Calculated properties

Al2O3/In0.5Ga0.5As(001) stack (cation-terminated substrate), O vacancy (charge +2; 3.3 Å into the amorphous Al2O3 from the interface; nearest its centre are Al at 2.2 Å, O at 2.5 Å and Al at 2.5 Å) in a stack by PBEsol on HSE06 geometries (remark: atoms' shifts narrowly missed their lab check; one small model of the interface; the alloy is an ordered stand-in) → initial-state Al 2p XPS shift produced by the defect at a single atomic site 2.9 Å from its center 0.85 eV, initial-state O 1s XPS shift produced by the defect at a single atomic site 3.0 Å from its center 0.17 eV, initial-state Al 2p XPS shift produced by the defect at a single atomic site 3.1 Å from its center 0.88 eV, initial-state Al 2p XPS shift produced by the defect at a single atomic site 3.2 Å from its center 0.66 eV, initial-state O 1s XPS shift produced by the defect at a single atomic site 3.2 Å from its center 0.47 eV
Al2O3 on (0001) GaN, interstitial H (charge +1; 3.5 Å into the amorphous Al2O3 from the interface at the N face (000-1) of GaN; nearest its centre are H at 0.0 Å, O at 1.0 Å and O at 1.9 Å) in a stack by PBEsol on HSE06 geometries (remark: atoms' shifts narrowly missed their lab check; one small model of the interface; the glass has partly ordered; includes a wider rearrangement of the stack) → initial-state Al 2p core-electron binding energy shift (ΔCEBE) induced by the defect on one atom lying 3.2 Å from its centre, the higher in value of 2 classes at that radius 0.64 eV, initial-state O 1s XPS shift produced by the defect at a single atomic site 3.2 Å from its center 0.23 eV, initial-state Al 2p XPS shift produced by the defect at a single atomic site 3.3 Å from its center 0.33 eV, initial-state O 1s XPS shift produced by the defect at a single atomic site 3.4 Å from its center 0.29 eV
amorphous In3GaZn2O8 with an amorphous Al2O3 overlayer, O vacancy with added N (charge +1; 5.2 Å into the amorphous Al2O3 from the interface; nearest its centre are N at 0.0 Å, O at 1.5 Å and Al at 1.9 Å) in a stack by PBEsol on HSE06 geometries (remark: atoms' shifts narrowly missed their lab check; one small model of the interface; includes a wider rearrangement of the stack) → initial-state Al 2p XPS shift produced by the defect at a single atomic site 2.7 Å from its center 0.45 eV, initial-state O 1s XPS shift produced by the defect at a single atomic site 2.8 Å from its center 0.09 eV, initial-state O 1s XPS shift produced by the defect at a single atomic site 2.9 Å from its center 0.73 eV, defect-induced O 1s core-level binding energy shift (initial-state approximation, single atom at 3.0 Å from the defect centre, lower-valued of 2 groups there) 0.36 eV, initial-state O 1s core-electron binding energy shift (ΔCEBE) induced by the defect on one atom lying 3.0 Å from its centre, the higher in value of 2 classes at that radius 0.66 eV, initial-state O 1s XPS shift produced by the defect at a single atomic site 3.1 Å from its center 0.19 eV
amorphous HfO2 on amorphous Al2O3, O vacancy (charge 0; 1.0 Å into the amorphous Al2O3 from the interface; nearest its centre are Al at 1.5 Å, Al at 1.7 Å and Hf at 2.0 Å) in a stack by PBEsol on HSE06 geometries (remark: atoms' shifts narrowly missed their lab check; one small model of the interface) → initial-state Al 2p XPS shift produced by the defect at a single atomic site 1.5 Å from its center -0.22 eV, initial-state Al 2p XPS shift produced by the defect at a single atomic site 1.7 Å from its center -0.22 eV, initial-state Hf 4f XPS shift produced by the defect at a single atomic site 2.0 Å from its center -0.16 eV, defect-induced O 1s core-level binding energy shift (initial-state approximation, single atom at 2.3 Å from the defect centre, lower-valued of 2 groups there) -0.35 eV, initial-state O 1s core-electron binding energy shift (ΔCEBE) induced by the defect on one atom lying 2.3 Å from its centre, the higher in value of 2 classes at that radius 0.14 eV, initial-state O 1s XPS shift produced by the defect at a single atomic site 2.5 Å from its center 0.03 eV
amorphous InGaZnO4 with an amorphous Al2O3 overlayer, O vacancy with added NH (charge 0; 1.2 Å into the amorphous InGaZnO4 from the interface; nearest its centre are H at 0.5 Å, N at 0.5 Å and Al at 2.0 Å) in a stack by PBEsol on HSE06 geometries (remark: atoms' shifts narrowly missed their lab check; one small model of the interface) → initial-state Al 2p XPS shift produced by the defect at a single atomic site 3.6 Å from its center 0.03 eV, initial-state Al 2p XPS shift produced by the defect at a single atomic site 3.7 Å from its center -0.01 eV, initial-state In 3d XPS shift produced by the defect at a single atomic site 3.7 Å from its center -0.01 eV, initial-state O 1s XPS shift produced by the defect at a single atomic site 3.8 Å from its center -0.01 eV
amorphous InGaZn4O7 with an amorphous Al2O3 overlayer, O vacancy with 2 N in place of 2 O beside it (charge 0; 1.3 Å into the amorphous Al2O3 from the interface; nearest its centre are Al at 1.3 Å, N at 1.3 Å and N at 1.8 Å) in a stack by PBEsol on HSE06 geometries (remark: atoms' shifts narrowly missed their lab check; one small model of the interface; includes a wider rearrangement of the stack; atoms move off their sites) → initial-state Al 2p XPS shift produced by the defect at a single atomic site 1.3 Å from its center -0.53 eV, initial-state Ga 2p XPS shift produced by the defect at a single atomic site 2.2 Å from its center -0.84 eV, initial-state Zn 2p XPS shift produced by the defect at a single atomic site 2.2 Å from its center -0.29 eV, defect-induced O 1s core-level binding energy shift (initial-state approximation, single atom at 2.7 Å from the defect centre, lower-valued of 2 groups there) -1.24 eV, initial-state O 1s core-electron binding energy shift (ΔCEBE) induced by the defect on one atom lying 2.7 Å from its centre, the higher in value of 2 classes at that radius 0.15 eV, initial-state O 1s XPS shift produced by the defect at a single atomic site 2.8 Å from its center -0.03 eV
Al2O3 on (0001) Al0.25Ga0.75N, O vacancy (charge +2; 4.8 Å into the amorphous Al2O3 from the interface at the Ga face (0001) of Al0.25Ga0.75N; nearest its centre are Al at 2.1 Å, O at 2.5 Å and O at 2.7 Å) in a stack by PBEsol on HSE06 geometries (remark: atoms' shifts narrowly missed their lab check; one small model of the interface; the glass has partly ordered; includes a wider rearrangement of the stack) → initial-state Al 2p XPS shift produced by the defect at a single atomic site 2.1 Å from its center 1.71 eV, initial-state O 1s XPS shift produced by the defect at a single atomic site 2.5 Å from its center 0.58 eV, initial-state O 1s XPS shift produced by the defect at a single atomic site 2.7 Å from its center 1.33 eV, defect-induced O 1s core-level binding energy shift (initial-state approximation, single atom at 2.8 Å from the defect centre, lower-valued of 2 groups there) 0.69 eV, initial-state O 1s core-electron binding energy shift (ΔCEBE) induced by the defect on one atom lying 2.8 Å from its centre, the higher in value of 2 classes at that radius 0.98 eV, defect-induced Al 2p core-level binding energy shift (initial-state approximation, single atom at 2.9 Å from the defect centre, lower-valued of 2 groups there) 0.25 eV
pseudomorphic Al0.25Ga0.75N on GaN(0001), interstitial H (charge -1; 4.8 Å into the Al0.25Ga0.75N from the interface at the Ga face (0001) of GaN; nearest its centre are H at 0.0 Å, Al at 1.8 Å and Ga at 1.8 Å) in a stack by PBEsol on HSE06 geometries (remark: atoms' shifts narrowly missed their lab check; one small model of the interface; the alloy is an ordered stand-in) → initial-state Al 2p XPS shift produced by the defect at a single atomic site 2.7 Å from its center -0.29 eV, defect-induced Ga 2p BE shift without final-state effects (mean of 2 atoms 3.7 Å from the defect center) -0.44 eV, initial-state Ga 2p XPS shift produced by the defect at a single atomic site 3.8 Å from its center -0.47 eV, initial-state Al 2p XPS shift produced by the defect at a single atomic site 3.8 Å from its center -0.43 eV
amorphous SiO2 with an amorphous Al2O3 overlayer, O vacancy with added H (charge -1; 1.2 Å into the amorphous Al2O3 from the interface; nearest its centre are H at 0.0 Å, Al at 1.6 Å and Al at 1.7 Å) in a stack by PBEsol on HSE06 geometries (remark: atoms' shifts narrowly missed their lab check; one small model of the interface; atoms move off their sites) → initial-state Al 2p XPS shift produced by the defect at a single atomic site 1.6 Å from its center -0.49 eV, initial-state Al 2p XPS shift produced by the defect at a single atomic site 1.7 Å from its center -0.88 eV, initial-state O 1s XPS shift produced by the defect at a single atomic site 2.2 Å from its center -0.48 eV, defect-induced O 1s core-level binding energy shift (initial-state approximation, single atom at 2.3 Å from the defect centre, lower-valued of 2 groups there) -0.88 eV, initial-state O 1s core-electron binding energy shift (ΔCEBE) induced by the defect on one atom lying 2.3 Å from its centre, the higher in value of 2 classes at that radius -0.76 eV, initial-state Si 2p XPS shift produced by the defect at a single atomic site 2.4 Å from its center -0.48 eV
amorphous-Al2O3/β-Ga2O3(-201) stack, O vacancy (charge 0; 5.4 Å into the amorphous Al2O3 from the interface; nearest its centre are Al at 1.6 Å, Al at 1.6 Å and Al at 2.3 Å) in a stack by PBEsol on HSE06 geometries (remark: atoms' shifts narrowly missed their lab check; one small model of the interface; the glass has partly ordered) → defect-induced Al 2p core-level binding energy shift (initial-state approximation, single atom at 1.6 Å from the defect centre, lower-valued of 2 groups there) -0.64 eV, initial-state Al 2p core-electron binding energy shift (ΔCEBE) induced by the defect on one atom lying 1.6 Å from its centre, the higher in value of 2 classes at that radius -0.47 eV, initial-state Al 2p XPS shift produced by the defect at a single atomic site 2.3 Å from its center -0.35 eV, initial-state O 1s XPS shift produced by the defect at a single atomic site 2.3 Å from its center -0.42 eV, initial-state O 1s XPS shift produced by the defect at a single atomic site 2.6 Å from its center -0.08 eV, initial-state O 1s XPS shift produced by the defect at a single atomic site 2.7 Å from its center -0.09 eV
Si3N4 on the polar faces of Al0.25Ga0.75N, N vacancy (charge +1; 1.4 Å into the amorphous Si3N4 from the interface at the N face (000-1) of Al0.25Ga0.75N; nearest its centre are Si at 1.7 Å, Si at 1.7 Å and N at 2.6 Å) in a stack by PBEsol on HSE06 geometries (remark: atoms' shifts narrowly missed their lab check; one small model of the interface; atoms move off their sites) → initial-state Al 2p XPS shift produced by the defect at a single atomic site 3.2 Å from its center 0.35 eV, initial-state N 1s XPS shift produced by the defect at a single atomic site 3.3 Å from its center 0.12 eV, initial-state Si 2p XPS shift produced by the defect at a single atomic site 3.3 Å from its center 0.16 eV